crystal, symmetry, functional, bulk elastic modulus [GPa]
Ga5N2P2As, Imm2, DFT-PBEsol, 108
NbMoGe2Si2, Amm2, DFT-PBEsol, 183